{"formula": "nucleophilic cleavage of the Si–Cl bond in Si(SiH₃)₃–Cl (a cluster model for Si following a halogen etch) by the F⁻ anion in aqueous media", "case": "3 additional explicit H₂O, etchant at 1 mol L⁻¹, associative reaction path", "xc": "DLPNO-CCSD(T)/CBS//B3LYP-D4 plus ωB97M-V/SMD solvation", "remark": "this method missed its lab check; no saddle was found, so a constrained structure stands in for it; in ωB97M-V/SMD it lies below a neighboring minimum, so is no barrier from that side", "Gibbs energy of activation Δ‡G for TS1 measured from the isolated reactants (formation of the Si-F bond, 25 °C) [kJ mol⁻¹]": 33.5}